{"formula": "amorphous HfO2 with 6.7 OH per nm²", "case": "reaction O-[C5H10F3Si]* + Hf(NMe2)4 → O-Hf(NMe2)3* + [C5H10F3Si]NMe2 (Hf(NMe2)4 = tetrakis(dimethylamido)hafnium) at a full inhibitor layer of (dimethylamino)dimethyl(3,3,3-trifluoropropyl)silane (bound by SiMe2(C2H4CF3)(NMe2) + H* → SiC5H10F3* + C2H7N; 1.7 per nm²), 1.19 nm² cell, gas at 10 Pa", "xc": "transition-state theory on r²SCAN+rVV10", "remark": "not checked against measurements; an unconfirmed saddle; one patch of a glass that a learned potential made; other bonds change too; with estimated vibrations", "log10 of the pre-exponential factor for the reaction from the adsorbed state in s⁻¹ at 250 °C": 6.8, "base-10 logarithm of the unimolecular rate constant from the adsorbed state in s⁻¹ at 250 °C": -6.7}
{"formula": "bare TiN(100)", "case": "reaction ZrCp(NMe2)3 → C11H22N3Zr* + H* (by C-H scission, with the H going to the surface's N; ZrCp(NMe2)3 = (cyclopentadienyl)tris(dimethylamido)zirconium), 1.16 nm² cell, gas at 10 Pa", "xc": "transition-state theory on r²SCAN+rVV10", "remark": "this method missed its lab check on sticking probabilities; crowded by its periodic images; with estimated vibrations", "log10 of the pre-exponential factor for the reaction from the adsorbed state in s⁻¹ at 250 °C": 12.4, "base-10 logarithm of the unimolecular rate constant from the adsorbed state in s⁻¹ at 250 °C": 1.0}
{"formula": "Pt (111), bare", "case": "reaction Ru(EtCp)(NC4H4) → Ru(NC4H4)* + EtCp* (Ru(EtCp)(NC4H4) = (ethylcyclopentadienyl)(pyrrolyl)ruthenium), 1.07 nm² surface unit cell, gas-phase pressure of 10 Pa", "xc": "transition-state theory on r²SCAN+rVV10", "remark": "this method missed its lab check on sticking probabilities; a lower, reacted state exists; crowded by its periodic images; its electronic state is in doubt; with estimated vibrations", "log10 of the pre-exponential factor for the reaction from the adsorbed state in s⁻¹ at 250 °C": 13.2, "base-10 logarithm of the unimolecular rate constant from the adsorbed state in s⁻¹ at 250 °C": 5.0}
{"formula": "amorphous Al2O3 surface bearing 7.2 OH groups per nm²", "case": "reaction Mo(CO)6 → Mo(CO)5* + CO at a full inhibitor layer of octylphosphonic acid (bound by OctPO3H2 → OctPO3H2*; 4.5 per nm²), less one molecule per cell,, 1.11 nm² surface unit cell, gas-phase pressure of 10 Pa", "xc": "transition-state theory on r²SCAN+rVV10", "remark": "not checked against measurements; a higher saddle may lie on the way; an unconfirmed saddle; one patch of a glass that a learned potential made; the reference layer relaxed to a lower form; the slab has a lower form; with estimated vibrations", "log10 of the pre-exponential factor for the reaction from the adsorbed state in s⁻¹ at 250 °C": 12.3, "base-10 logarithm of the unimolecular rate constant from the adsorbed state in s⁻¹ at 250 °C": -10.9}
{"formula": "amorphous Si2N2O surface model with NH2, OH and NH groups at respective areal densities of 1.7, 3.4 and 3.4 nm⁻²", "case": "reaction N-H* + Ru(dmbd)(CO)3 → N-Ru(CO)3(dmbd·H)* (Ru(dmbd)(CO)3 = tricarbonyl(2,3-dimethylbutadiene)ruthenium), 1.18 nm² surface unit cell, gas-phase pressure of 10 Pa", "xc": "transition-state theory on r²SCAN+rVV10", "remark": "this method missed its lab check on sticking probabilities; a lower path may exist; its edge-sharing tetrahedra may be unusually reactive; one patch of a glass that a learned potential made; the slab has a lower form; with estimated vibrations", "log10 of the pre-exponential factor for the reaction from the adsorbed state in s⁻¹ at 250 °C": 13.2, "base-10 logarithm of the unimolecular rate constant from the adsorbed state in s⁻¹ at 250 °C": -4.8}
{"formula": "bare Ru(0001)", "case": "reaction [C4H10O3Si]H* + RuO4 → [C4H10O3Si]ORuO2(OH)* at a full inhibitor layer of butyltrihydroxysilane (bound by Si(nBu)(OH)3 → SiC4H11O3* + ½ H2; 5.1 per nm²), 1.57 nm² cell, gas at 10 Pa", "xc": "transition-state theory on r²SCAN+rVV10", "remark": "not checked against measurements; the adsorbed precursor is ionized, so this holds only at about one per cell; with estimated vibrations", "log10 of the pre-exponential factor for the reaction from the adsorbed state in s⁻¹ at 250 °C": 10.9, "base-10 logarithm of the unimolecular rate constant from the adsorbed state in s⁻¹ at 250 °C": -2.8}
{"formula": "W (110), bare", "case": "reaction MoO2Cl2 → MoOCl2* + O* at a full inhibitor layer of ethanol (bound by EtOH → C2H5O* + ½ H2; 6.7 per nm²), less one molecule per cell,, 1.48 nm² surface unit cell, gas-phase pressure of 10 Pa", "xc": "transition-state theory on r²SCAN+rVV10", "remark": "not checked against measurements; from a constrained structure, not a true saddle; the adsorbed precursor is ionized, so this holds only at about one per cell; the reference layer relaxed to a lower form; the top may be a constrained point on the way into the layer; the top of the way in, as none of the reaction's own was located; with estimated vibrations", "log10 of the pre-exponential factor for the reaction from the adsorbed state in s⁻¹ at 400 °C": 12.2, "base-10 logarithm of the unimolecular rate constant from the adsorbed state in s⁻¹ at 400 °C": 12.2}
{"formula": "bare cubic-phase TaN(100) with a distortion", "case": "reaction hexyne → C6H9* + H* (by C-H scission, with the H going to the surface's N; hexyne = 3-hexyne), 1.54 nm² surface unit cell, gas-phase pressure of 10 Pa", "xc": "transition-state theory on r²SCAN+rVV10", "remark": "this method missed its lab check on sticking probabilities; a structure isn't fully relaxed; the ideal slab's distortion is peculiar to this cell; with estimated vibrations", "log10 of the pre-exponential factor for the reaction from the adsorbed state in s⁻¹ at 250 °C": 11.9, "base-10 logarithm of the unimolecular rate constant from the adsorbed state in s⁻¹ at 250 °C": -0.5}
{"formula": "Rh (111), bare", "case": "reaction [C4H9S]* + MoO2Cl2 → Cl* + [C4H9S]MoO2Cl at a full inhibitor layer of butanethiol (bound by BuSH → C4H9S* + ½ H2; 7.0 per nm²), 0.99 nm² surface unit cell, gas-phase pressure of 10 Pa", "xc": "transition-state theory on r²SCAN+rVV10", "remark": "not checked against measurements; a lower path may exist; an inhibitor lifts off the surface, over an unknown barrier; from a constrained structure, not a true saddle; includes a rearrangement of the surface; r2SCAN+rVV10's magnetism here may be an artefact; with estimated vibrations", "log10 of the pre-exponential factor for the reaction from the adsorbed state in s⁻¹ at 400 °C": 12.6, "base-10 logarithm of the unimolecular rate constant from the adsorbed state in s⁻¹ at 400 °C": -24.5}
{"formula": "bare Co(0001)", "case": "reaction CoCp2 → Co(C5H5)* + C5H5* (CoCp2 = bis(cyclopentadienyl)cobalt) at a full inhibitor layer of acetic acid (bound by AcOH → C2H3O2* + ½ H2; 6.8 per nm²), 1.47 nm² cell, gas at 10 Pa", "xc": "transition-state theory on r²SCAN+rVV10", "remark": "not checked against measurements; a structure isn't fully relaxed; a surface atom is drawn up, over an unknown barrier; from a constrained structure, not a true saddle; with estimated vibrations", "log10 of the pre-exponential factor for the reaction from the adsorbed state in s⁻¹ at 250 °C": 11.2, "base-10 logarithm of the unimolecular rate constant from the adsorbed state in s⁻¹ at 250 °C": -26.8}
{"formula": "amorphous Si3N4 with 4.3 NH2 and 4.3 NH per nm²", "case": "reaction N-H* + Ru(EtCp)2 → N-Ru(EtCp)* + EtCpH (Ru(EtCp)2 = bis(ethylcyclopentadienyl)ruthenium) at a full inhibitor layer of 1,2-ethanedithiol (bound by ethanedithiol + NH2* → C2H5S2* + NH3; 3.4 per nm²), less one molecule per cell,, 1.16 nm² cell, gas at 10 Pa", "xc": "transition-state theory on r²SCAN+rVV10", "remark": "not checked against measurements; a lower path may exist; an unconfirmed saddle; its edge-sharing tetrahedra may be unusually reactive; one patch of a glass that a learned potential made; the reference layer relaxed to a lower form; the slab has a lower form; with estimated vibrations", "log10 of the pre-exponential factor for the reaction from the adsorbed state in s⁻¹ at 250 °C": 12.9, "base-10 logarithm of the unimolecular rate constant from the adsorbed state in s⁻¹ at 250 °C": -14.0}
{"formula": "Ru(0001) surface covered by disordered RuO2 with 3.8 OH/nm² (Ru native-oxide model)", "case": "reaction O-H* + hexyne → O-(hexyne·H)* (hexyne = 3-hexyne), 1.57 nm² surface unit cell, gas-phase pressure of 10 Pa", "xc": "transition-state theory on r²SCAN+rVV10", "remark": "this method missed its lab check on sticking probabilities; a structure isn't fully relaxed; one patch of a glass that a learned potential made; other bonds change too; the path was followed in a higher electronic state; with estimated vibrations", "log10 of the pre-exponential factor for the reaction from the adsorbed state in s⁻¹ at 250 °C": 13.8, "base-10 logarithm of the unimolecular rate constant from the adsorbed state in s⁻¹ at 250 °C": -0.7}
{"formula": "amorphous SiO2 with 4.1 OH per nm²", "case": "reaction O-[C10H23Si]* + Ru(EtCp)2 → O-Ru(EtCp)* + [C10H23Si]EtCp (Ru(EtCp)2 = bis(ethylcyclopentadienyl)ruthenium) at a full inhibitor layer of (dimethylamino)dimethyl(octyl)silane (bound by SiMe2(nOct)(NMe2) + H* → SiC10H23* + C2H7N; 2.8 per nm²), less one molecule per cell,, 1.45 nm² cell, gas at 10 Pa", "xc": "transition-state theory on r²SCAN+rVV10", "remark": "not checked against measurements; from a constrained structure, not a true saddle; one patch of a glass that a learned potential made; the reference layer relaxed to a lower form; the slab has a lower form; with estimated vibrations", "log10 of the pre-exponential factor for the reaction from the adsorbed state in s⁻¹ at 250 °C": 11.1, "base-10 logarithm of the unimolecular rate constant from the adsorbed state in s⁻¹ at 250 °C": -42.5}
{"formula": "Cu (111), bare", "case": "reaction [C5H9O2]* + Ru(tmm)(CO)3 → [C5H9O2]Ru(tmm)(CO)2* + CO (Ru(tmm)(CO)3 = tricarbonyl(trimethylenemethane)ruthenium) at a full inhibitor layer of pivalic acid (bound by tBuCOOH → C5H9O2* + ½ H2; 3.4 per nm²), 1.48 nm² surface unit cell, gas-phase pressure of 10 Pa", "xc": "transition-state theory on r²SCAN+rVV10", "remark": "not checked against measurements; a higher saddle may lie on the way; an unconfirmed saddle; with estimated vibrations", "log10 of the pre-exponential factor for the reaction from the adsorbed state in s⁻¹ at 250 °C": 12.6, "base-10 logarithm of the unimolecular rate constant from the adsorbed state in s⁻¹ at 250 °C": -13.5}
{"formula": "Mo (110), bare", "case": "reaction MoO2Cl2 → MoO2Cl2* (between the inhibitors) at a full inhibitor layer of (dimethylamino)dimethyl(octyl)silane (bound by SiMe2(nOct)(NMe2) → SiC12H28N* + ½ H2; 2.6 per nm²), less one molecule per cell,, 1.54 nm² surface unit cell, gas-phase pressure of 10 Pa", "xc": "transition-state theory on r²SCAN+rVV10", "remark": "not checked against measurements; from a constrained structure, not a true saddle; the adsorbed precursor is ionized, so this holds only at about one per cell; the top may be a constrained point on the way into the layer; with estimated vibrations", "log10 of the pre-exponential factor for the reaction from the adsorbed state in s⁻¹ at 400 °C": 12.2}
{"formula": "bare Ta(110)", "case": "reaction MoCl5 → MoCl4* + Cl* at a full inhibitor layer of aniline (bound by aniline → C6H6N* + ½ H2; 2.4 per nm²), less one molecule per cell,, 1.23 nm² cell, gas at 10 Pa", "xc": "transition-state theory on r²SCAN+rVV10", "remark": "not checked against measurements; with estimated vibrations", "log10 of the pre-exponential factor for the reaction from the adsorbed state in s⁻¹ at 400 °C": 13.2, "base-10 logarithm of the unimolecular rate constant from the adsorbed state in s⁻¹ at 400 °C": 10.4}
{"formula": "amorphous TiO2 with 4.1 OH per nm², carrying the product of O-H* + RuCp2 → O-Ru(C5H5)* + CpH", "case": "reaction Ru(C5H5)* + H2 → RuH* + CpH, 1.46 nm² cell, gas at 10 Pa", "xc": "transition-state theory on r²SCAN+rVV10", "remark": "not checked against measurements; a higher saddle may lie on the way; includes a rearrangement of the surface; one patch of a glass that a learned potential made; the adsorbed and transition states count from slightly different forms of the surface; the reference surface relaxed to a lower form; with estimated vibrations", "log10 of the pre-exponential factor for the reaction from the adsorbed state in s⁻¹ at 250 °C": 12.9, "base-10 logarithm of the unimolecular rate constant from the adsorbed state in s⁻¹ at 250 °C": -0.1}
{"formula": "amorphous MoO3 with 4.1 OH per nm² (a model of molybdenum's native oxide)", "case": "reaction Ru(tmm)(CO)3 → Ru(tmm)(CO)2* + CO (Ru(tmm)(CO)3 = tricarbonyl(trimethylenemethane)ruthenium) at a full inhibitor layer of 3-hexyne (bound by hexyne + H* → C6H11*; 2.7 per nm²), 1.46 nm² cell, gas at 10 Pa", "xc": "transition-state theory on r²SCAN+rVV10", "remark": "not checked against measurements; an unconfirmed saddle; one patch of a glass that a learned potential made; with estimated vibrations", "log10 of the pre-exponential factor for the reaction from the adsorbed state in s⁻¹ at 250 °C": 14.0, "base-10 logarithm of the reverse rate coefficient in s⁻¹ at 250 °C": 9.7}
{"formula": "Cu2O(100) with 5.6 bridging OH per nm² (a model of copper's native oxide), carrying the product of O-H* + Mo(NtBu)2(NMe2)2 → O-Mo(NtBu)2(NMe2)* + HNMe2", "case": "reaction Mo(NtBu)2(NMe2)* + H2 → MoH(NtBu)(NHtBu)(NMe2)*, 1.43 nm² surface unit cell, gas-phase pressure of 10 Pa", "xc": "transition-state theory on r²SCAN+rVV10", "remark": "not checked against measurements; a higher saddle may lie on the way; with estimated vibrations", "log10 of the pre-exponential factor for the reaction from the adsorbed state in s⁻¹ at 250 °C": 10.6, "base-10 logarithm of the unimolecular rate constant from the adsorbed state in s⁻¹ at 250 °C": 4.1}
{"formula": "Si(110) surface with each topmost Si atom capped by one hydrogen atom", "case": "reaction Si-H* + Hf(MeCp)2Me(OMe) → Si-Hf(MeCp)2Me* + MeOH (Hf(MeCp)2Me(OMe) = methoxo(methyl)bis(methylcyclopentadienyl)hafnium), 1.25 nm² surface unit cell, gas-phase pressure of 10 Pa", "xc": "transition-state theory on r²SCAN+rVV10", "remark": "this method missed its lab check on sticking probabilities; a lower path may exist; the saddle may be that of another motion; with estimated vibrations", "log10 of the pre-exponential factor for the reaction from the adsorbed state in s⁻¹ at 250 °C": 11.8, "base-10 logarithm of the unimolecular rate constant from the adsorbed state in s⁻¹ at 250 °C": -10.6}
{"formula": "wurtzite-type CoO(0001) surface with a bridging OH coverage of 5.7 nm⁻² (model of the native oxide of Co)", "case": "reaction O-H* + Ru(tmm)(CO)3 → O-Ru(CO)3(tmm·H)* (Ru(tmm)(CO)3 = tricarbonyl(trimethylenemethane)ruthenium) at a full inhibitor layer of (dimethylamino)trimethylsilane (bound by SiMe3(NMe2) + H* → SiC3H9* + C2H7N; 2.8 per nm²), 1.40 nm² surface unit cell, gas-phase pressure of 10 Pa", "xc": "transition-state theory on r²SCAN+rVV10", "remark": "not checked against measurements; from a constrained structure, not a true saddle; with estimated vibrations", "log10 of the pre-exponential factor for the reaction from the adsorbed state in s⁻¹ at 250 °C": 12.9, "base-10 logarithm of the unimolecular rate constant from the adsorbed state in s⁻¹ at 250 °C": -31.0}